Computed values

crystal	case	method	remark	⁷¹Ga quadrupole coupling constant (C_Q) [MHz]	quadrupolar asymmetry parameter ηQ
amorphous InGaZnO4 (cooled at 270 K/ps)	Ga atom (bonded to 4 O at 1.78 to 1.87 Å), defect-free, quenched sample 2	DFT (r2SCAN)	such values missed their lab check; a learned potential made the glass; the sign means little, as η is near 1	-17.5	0.91